Simulation summary

Q: What does r²SCAN+rVV10 give for Hf(Ti) in MoSi2-type Ti₂Pd (space group I4/mmm, No. 139) (1 in 18)?
A: The energy of substitution is 0.1 eV.

Task: estimate the vdW-DF-cx result for In(Al) in AgZn₂AlTe₄ (space group I4̄2m, No. 121) (1 in 4) (remark: doubtful: it includes the strain energy of another functional's geometry).
Answer: energy of substitution 0.4 eV

Q: What does PET-OMat-S (machine-learned potential) give for Sb(Si) (site 4 of 4) in Sn₄Si₄CGe₇ (space group P1, No. 1) (1 in 8)?
A: The energy of substitution is 0.6 eV.

Q: What does optB88-vdW give for Cd(Mg) in Mg₂YPd₅ (space group I4/mmm, No. 139) (1 in 8) (remark: doubtful: it includes the strain energy of another functional's geometry)?
A: The energy of substitution is 0.7 eV.